Simulation summary

r2SCAN gives Nb3Mo [Fm-3m] a volume of 17 Å³ per atom.